- Mg2In6N (#225): DFT-LDA (remark: doubtful) density of states within about 0.2 eV of the Fermi level 0.315 states/eV per atom
- YAuPd4 (#216): HISS (remark: doubtful) density of states within about 0.2 eV of the Fermi level 0.426 states/eV per atom
- BaMg2GaO4F (#140): SevenNet-l3i5+D3(BJ) (machine-learned potential) formation energy -2.5 eV/atom
- In2PbMnCl6 (#148): PBEsol+SOC magnetic moment 0.5 μB/atom
- MoWN4 (#187), (11-20) biaxial strain, ε = +1%: hybrid DFT (HSE06) calculated smallest direct gap 1.348 eV, hole mass (harmonic mean over directions) 0.370 m_e, energy relative to the unstrained cell 5.180 meV/atom, mean in-plane stress, positive in tension 9.081 GPa
- AuBiTe (#15), keeping the AuSbTe lattice: HISS calculated smallest direct gap 0.974 eV
- HgS (#136): hybrid DFT (HSE06) calculated band gap 0.6 eV [observed: HgS (α (cinnabar, hexagonal), P3121): band gap = 2.0 eV]
- Pb3S2Se (#15): GAM lowest optical phonon at the zone centre (negative if imaginary) -51.96 cm⁻¹
- Ba2HfO4 (I4/mmm), -1% biaxial strain in the (110) plane: DFT (PBEsol) lowest optical phonon at the zone centre (negative if imaginary) 82.68 cm⁻¹, mean electronic relative permittivity 4.461, long-wavelength refractive index (mean over directions) 2.112
- alpha-CaF2, (110) biaxial strain, ε = -3%: hybrid DFT (HSE06) calculated band gap 9.4 eV [observed: unstrained CaF2 (Fm-3m): band gap = 12.6 eV]
- Pb4HgTe5 (#139): GFN1-xTB (tight binding) volume 30 Å³/atom
- Rh2CoSb (#139): vdW-DF2 calculated band gap 0.0 eV